Hf5ZrO6 in P-6 / HISS (remark: doubtful) / calculated band gap: 0.3 eV